Calculated properties

Task: estimate the phonons alone in PBEsol, at 300 K result for LaYBi₂ [#166].
Answer: electron mean free path at 300 K 25.4 nm

Task: estimate the derived from perturbation theory for the dielectric response (r²SCAN) result for As₂O [#31].
Answer: in-plane birefringence 0.414

Task: estimate the DFT-r2SCAN result for KAlSiO4 [I-4].
Answer: calculated smallest direct gap 5.40 eV

Task: estimate the r²SCAN, for the best-conducting or the mean polarisation result for Nb₂Se₃ [#11].
Answer: lowest plasmon energy for the electric field along the most conductive direction or averaged over directions 21.43 eV

Q: What does DFT-r2SCAN give for K3NaCl4 [Pm-3m]?
A: The formation enthalpy is -2.17 eV/atom.

Task: estimate the DFT-r2SCAN result for Ba₂Bi₂O₅ [#14].
Answer: optical permittivity ε_opt 4.76, lowest optical phonon frequency ω_opt(Γ) 42 cm⁻¹, highest Γ-point phonon frequency including LO–TO splitting 625 cm⁻¹ and mean wavenumber of the polar vibrational modes 73 cm⁻¹

Q: What does PBEsol, quasi-harmonic to first order give for ordered Ba₀.₅Sr₀.₅ [#221]?
A: The orientationally averaged linear TEC α at T = 300 K (GGA-PBEsol) is 23.3 ppm/°C, the GGA-PBEsol mean Grüneisen coefficient at 300 K is 0.95 and the PBEsol temperature derivative of pressure at constant volume at 300 K is 0.73 MPa/K.

Task: estimate the DFT-PBEsol result for Li₃IrPd₂ [#187].
Answer: 300 K nanowire resistivity for a square cross section 8 nm on a side 8.1 micro-ohm cm

Task: estimate the Boltzmann equation in r²SCAN result for CsLi₂PS₄ [#121] (temperature: 300).
Answer: ⟨Γ/ω⟩ (phonon BTE, r2SCAN, 300 K) 10.2 %

Q: What does DFT-r2SCAN give for As8O13 [R3m]?
A: The V/N is 16.9 Å^3/atom.

Q: What does DFT-r2SCAN give for AcB6 [P6/mmm]?
A: The V/N is 13.3 Å^3/atom.

Task: estimate the r²SCAN with independent particles and r²SCAN's gap, at long wavelengths result for AuSiSb [#160].
Answer: long-wavelength birefringence in the independent-particle approximation 0.444 and long-wavelength refractive index (IPA) 3.37